DFT results

## MgMnVP2O8F2 [P-1], neutral O vacancy (site 3 of 4), 30-atom cell
CAM-B3LYP results
calculated HOMO-LUMO gap: 3.013 eV
M_tot per cell: 12 Bohr magnetons
largest local magnetic moment (spin contribution): 4.280 Bohr magnetons

## Fe-Co-Al-In compound Fe₁₀Co₁₂AlIn [C2/m, No. 12]
DFT-r2SCAN results
density of electronic states g(E) within roughly 0.4 eV on either side of the Fermi level: 0.274 states/eV per atom
degree of spin polarisation around E_F: 4.06 %
largest local magnetic moment (spin contribution): 3.112 Bohr magnetons
excess enthalpy over a mechanical mixture of Immm Fe₅Co₆In and Immm Fe₅Co₆Al: 2.288 meV per atom